First-principles data

Co(0001) (clean surface), surface Co atom (bonded to 9 Co, and to Cl of the adsorbate; level with the adsorbate-free surface's top heavy atom; one of 8 alike) beside reacted WCl6 (split into Cl4W (on Co) and 2 × Cl (on Co)), at a coverage of 1.19/nm²
functional: RPBE ΔSCF on r2SCAN+rVV10 geometries
remark: its lab check passed, but had no case like this; other products may be lower; about the mean of a spin-split line
Co 2p3/2 chemical shift referenced to the substrate's own Co 2p3/2 line: -0.25 eV

uncovered (111) face of CoSi2 with a terminal silicon–cobalt–silicon trilayer, surface Co atom (bonded to 7 Si, and to Al of the adsorbate; 0.6 Å below the adsorbate-free surface's top heavy atom) beside intact adsorbed Al(NMe2)3, at a coverage of 0.91/nm²
functional: RPBE ΔSCF on r2SCAN+rVV10 geometries
remark: its lab check passed, but had no case like this
Co 2p3/2 chemical shift referenced to the substrate's own Co 2p3/2 line: 0.02 eV